{"formula": "C at the Σ17 (530)[001] symmetrical tilt grain boundary in body-centred cubic W", "case": "one solute per 0.88 nm² of boundary area", "xc": "r²SCAN", "remark": "this method missed its lab check", "segregation energy from an interstitial site in bulk W (negative if bound) (most stable site) [eV]": -2.83}